formula, symmetry, theory, closest Np–F contact distance [Å], closest Fr–F contact distance [Å]
monoclinic NpFr₃F₇, Cm, r²SCAN, 2.21, 2.97